{"formula": "C14H10O8", "sg": "C2/c", "xc": "r2SCAN+rVV10", "calculated band gap [eV]": 1.24}
{"formula": "FeHf4S8 (iron hafnium sulfide)", "sg": "C2/m", "xc": "HSE06 hybrid DFT", "calculated band gap [eV]": 0.00}
{"formula": "RbInNpCl6 (rubidium indium neptunium chloride)", "sg": "P42nm", "xc": "HSE06 hybrid DFT", "calculated band gap [eV]": 2.41}
{"formula": "Mg0.5Zn0.5SiO3 orthopyroxene", "xc": "HSE06 hybrid DFT", "calculated band gap [eV]": 5.94}
{"formula": "SrPtF5 (strontium platinum fluoride)", "sg": "C2/c", "xc": "HSE06 hybrid DFT", "calculated band gap [eV]": 0.00}
{"formula": "RbLiPtBr6 (rubidium lithium platinum bromide)", "sg": "P312", "xc": "r2SCAN+rVV10", "calculated band gap [eV]": 1.92}
{"formula": "Bi2MgTiO6 (bismuth magnesium titanium oxide)", "sg": "P21/c", "xc": "HSE06 hybrid DFT", "calculated band gap [eV]": 3.39}
{"formula": "Ce3AmO8 (cerium americium oxide)", "sg": "R-3m", "xc": "HSE06 hybrid DFT", "calculated band gap [eV]": 1.39}
{"formula": "La-Mg-Ni-Bi compound La2MgNiBi", "sg": "P4/mmm", "xc": "r2SCAN+rVV10", "calculated band gap [eV]": 0.00}
{"formula": "PbRbAsO4", "sg": "P21/m", "xc": "HSE06 hybrid DFT", "calculated band gap [eV]": 4.64}
{"formula": "Cs2Ca3Cl8 (cesium calcium chloride)", "sg": "C2/m", "xc": "HSE06 hybrid DFT", "calculated band gap [eV]": 6.58}
{"formula": "Nb-Mo-Cr compound Nb6Mo5Cr", "sg": "Immm", "xc": "r2SCAN meta-GGA", "calculated band gap [eV]": 0.00}
{"formula": "MgSb2F12", "sg": "C2", "xc": "HSE06 hybrid DFT", "calculated band gap [eV]": 6.90}
{"formula": "PbFePuO5 (lead iron plutonium oxide)", "sg": "C2/c", "xc": "HSE06 hybrid DFT", "calculated band gap [eV]": 2.63}
{"formula": "TlAg2IrCl6", "sg": "R-3", "xc": "r2SCAN+rVV10", "calculated band gap [eV]": 2.08}
{"formula": "TlCuPtCl6 (thallium copper platinum chloride)", "sg": "P312", "xc": "r2SCAN+rVV10", "calculated band gap [eV]": 0.10}